Simulation summary

Calculations on O3RuTi (space group R3c) (-3% isotropic strain within the (0001) plane) with r²SCAN yield an out-of-plane strain normal to (0001) of 3.658 %.
Calculations on hexagonal diamond Si (-2.25% isotropic strain within the (0001) plane) with GGA-PBEsol yield an out-of-plane strain normal to (0001) of 0.893 %.
With rev-vdW-DF2, we obtain for Se5Ta2Te3W2 (space group P3m1) (+3% isotropic strain within the (0001) plane) an out-of-plane strain normal to (0001) of -1.315 %.
Calculations on Li4PCl (space group R-3m) (-1% biaxial strain in the (0001) plane) with GGA-PBEsol yield an out-of-plane strain normal to (0001) of 0.434 %.
With GGA-PBE, we obtain for AlN5Sc4 (space group R-3m) (-3.6% isotropic strain within the (0001) plane) an out-of-plane strain normal to (0001) of 1.432 %.
Calculations on AsMgPSi (space group R3m) (+1.5% isotropic strain within the (0001) plane) with GGA-PBEsol yield an out-of-plane strain normal to (0001) of -0.879 %.
With r2SCAN+D3(BJ), we obtain for In2SSe2 (space group P-3m1) (-2% isotropic strain within the (0001) plane) an out-of-plane strain normal to (0001) of 1.441 %.
With PBE+D3(BJ), we obtain for Mo2SSe3 (space group P-6m2) (+1.5% isotropic strain within the (0001) plane) an out-of-plane strain normal to (0001) of -0.579 %.
Calculations on Hf4S7Se (space group P3m1) (-0.75% isotropic strain within the (0001) plane) with PBE+D3(BJ) yield an out-of-plane strain normal to (0001) of 0.287 %.
Calculations on BiC2V (space group P63mc) (+1.2% isotropic strain within the (0001) plane) with PBE+D3(BJ) yield an out-of-plane strain normal to (0001) of -1.243 %.
Calculations on Ag5Eu (space group P6/mmm) (-1% isotropic strain within the (0001) plane) with GGA-PBE yield an out-of-plane strain normal to (0001) of 0.827 %.
Calculations on Ag3Cu2In (space group P-6m2) (+3% isotropic strain within the (0001) plane) with GGA-PBE yield an out-of-plane strain normal to (0001) of -2.434 %.
Calculations on In2SSe (space group P-6m2) (+1% isotropic strain within the (0001) plane) with PBE+D3(BJ) yield an out-of-plane strain normal to (0001) of -0.709 %.
Calculations on nickeline (AsNi) (space group P63/mmc) (-3% isotropic strain within the (0001) plane) with GGA-PBEsol yield an out-of-plane strain normal to (0001) of 3.249 %.
With PBE+D3(BJ), we obtain for TiSnS2Se2 (space group P3m1) (-3% biaxial strain in the (0001) plane) an out-of-plane strain normal to (0001) of 1.834 %.
Calculations on S2Se2TaW (space group P3m1) (-2.4% isotropic strain within the (0001) plane) with PBE+D3(BJ) yield an out-of-plane strain normal to (0001) of 0.687 %.